Hf3GeB (space group Cmcm) | r²SCAN | nearest neighbours (Hf–B): 2.32 Å | nearest neighbours (Hf–Ge): 2.80 Å
SrScIn2 (space group Pmma) | r²SCAN | nearest neighbours (Sc–In): 3.10 Å | nearest neighbours (Sr–In): 3.49 Å
orthorhombic WCr (space group Imma) | r²SCAN | nearest neighbours (W–Cr): 2.62 Å
YPtAgAu (space group F-43m) | r²SCAN | nearest neighbours (Ag–Au): 2.93 Å | nearest neighbours (Pt–Ag): 2.93 Å | nearest neighbours (Y–Pt): 2.93 Å
La6IrP2S3 (space group C2/m) | r2SCAN+rVV10 | nearest neighbours (La–Ir): 2.87 Å | nearest neighbours (La–P): 2.94 Å | nearest neighbours (La–S): 3.00 Å
monoclinic Mg<sub>16</sub>Zn<sub>12</sub>Sn (space group Cm) | r²SCAN | nearest neighbours (Zn–Zn): 2.54 Å | nearest neighbours (Mg–Zn): 2.77 Å | nearest neighbours (Zn–Sn): 2.88 Å | nearest neighbours (Mg–Mg): 2.94 Å
monoclinic Ag<sub>2</sub>AuF<sub>6</sub> (space group C2/c) | r²SCAN | nearest neighbours (Au–F): 1.93 Å | nearest neighbours (Ag–F): 2.18 Å
tetragonal FePdTeO<sub>6</sub> (space group P4<sub>2</sub>nm) | r2SCAN+U | nearest neighbours (Te–O): 1.94 Å | nearest neighbours (Fe–O): 2.00 Å | nearest neighbours (Pd–O): 2.06 Å
Y3Ru3Ga8 (space group Immm) | r²SCAN | nearest neighbours (Ru–Ga): 2.50 Å | nearest neighbours (Y–Ru): 2.95 Å | nearest neighbours (Y–Ga): 3.00 Å
hexagonal LaPd<sub>2</sub>Zn<sub>3</sub> (space group P6/mmm) | r²SCAN | nearest neighbours (Pd–Zn): 2.65 Å | nearest neighbours (La–Pd): 3.12 Å
Ca2CuIrO6 (space group P21/c) | r²SCAN | nearest neighbours (Cu–O): 1.94 Å | nearest neighbours (Ir–O): 1.94 Å | nearest neighbours (Ca–O): 2.31 Å
monoclinic NiSiSb (space group P2<sub>1</sub>/c) | r²SCAN | nearest neighbours (Ni–Si): 2.30 Å | nearest neighbours (Ni–Sb): 2.57 Å